Computed values

Crystal, Symmetry, Method, Calculated energy gap [eV]
K₂Ru(SO₄)₂·6H₂O, "P2₁/c, #14", r²SCAN, 2.70